Computed values

According to PBEsol, Ni5Cd intermetallic [P4/mmm] has a theoretical E_gap of 0.0 eV.
At the HSE06 level, Ca2AgGa [Fm-3m] shows a V/N of 26 A^3/atom.
According to LDA, potassium calcium indium chloride (KCa2InCl6) [R3] has a V/N of 27 A^3/atom.
At the HSE06 level, TaAl2 intermetallic [Cmmm] shows a density of states within about 0.2 eV of the Fermi energy of 0.340 states/eV per atom.
At the PET-OMAD-S (machine-learned potential) level, antiperovskite Sc3BPb shows a compression modulus of 80 GPa.
According to r2SCAN, BaAsO3 [Fm-3m] has a ρ of 6.608 g/cm³, an average nearest-neighbor distance of 2.106 Å, a unit-cell parameter a of 8.058 Å and an average distance from the As site to its 6 nearest neighbors of 2.014 Å.
At the BLYP level, barium gold germanide (Ba2Au3Ge) [Pmm2] shows an E_f of -0.8 eV per atom.
According to LDA, indium gallium aluminum antimonide (In2GaAlSb4) [I-4] (remark: doubtful: the gap is so narrow that the bands may be inverted) has an effective mass of electrons of 0.02 m₀.
At the r2SCAN level, chromium germanide (Cr7Ge) [Pm-3] ((001) biaxial strain, ε = -1%) shows a wavenumber of the lowest-lying optical phonon at the Brillouin zone centre (negative if imaginary) of 160.3 cm^-1.
According to PBEsol, CdGe2O5 [C2/c] has a relative permittivity εr (electronic contribution, averaged over directions) of 4.339 and a directionally averaged long-wavelength refractive index of 2.083.
According to r2SCAN+rVV10, HfRu2B2 [I4/mmm] has a V/N of 12 A^3/atom.
According to PBEsol, manganese cobalt gold nitride (MnCo2AuN) [P4/mmm] (in the unit cell of MnCo2CuN) (remark: without LO-TO splitting) has a highest Γ-point phonon frequency of 606 cm^-1.
According to evGW@r2SCAN, BaCd2C3N6 [C2/m] has a theoretical E_gap of 4.4 eV.
According to PBEsol, Sb3AlN3As [Pm] has an E_f of 0.0 eV per atom.
At the PBEsol level, cesium rubidium cobalt oxide (CsRb3Co2O4) [Amm2] shows a max. atomic spin moment ms of 2.129 μB.
At the PBEsol level, TiAuIn intermetallic [P6_3/mmc] shows a wavenumber of the lowest-lying optical phonon at the Brillouin zone centre (negative if imaginary) of 54.11 cm^-1, a phonon-limited basal-plane resistivity at 300 K of 96.22 micro-ohm cm, a 300 K lattice-scattering resistivity along c of 18.48 micro-ohm cm, a λe-ph of 0.521 and a mean free path of electrons at 300 K of 2.787 nm.
At the HSE06 level, Ta2NbW5 intermetallic [Pmm2] shows a V/N of 17 A^3/atom.
At the rSCAN level, TiAuAl intermetallic [I4mm] shows a theoretical E_gap of 0.0 eV.
According to PET-MAD-S 1.6+D3(BJ) (machine-learned potential), Zn3SSe2 [I-4m2] ((001) biaxial strain, ε = +1.6%) has a V/N of 22 A^3/atom.
At the LAK level, HfZrTiSSe5 [P1] shows a theoretical E_gap of 0.6 eV.
At the r2SCAN level, titanium gallium silicide (TiGaSi) [Cmcm] (uniaxial [010] strain of -0.8%) shows a density of states within about 0.2 eV of the Fermi energy of 0.479 states/eV per atom, an E_strain of 0.445 meV per atom and a uniaxial stress (tension positive) of -1.326 GPa.
At the vdW-DF-C09 level, MgPt5As [P4/mmm] shows a density of states within about 0.2 eV of the Fermi energy of 0.430 states/eV per atom.
According to PET-MAD-S 1.6+D3(BJ) (machine-learned potential), BaSrSn intermetallic [F-43m] has a compression modulus of 22 GPa.
According to PBEsol, K2HSeI [P21/m] (remark: without LO-TO splitting) has a highest Γ-point phonon frequency of 2270 cm^-1.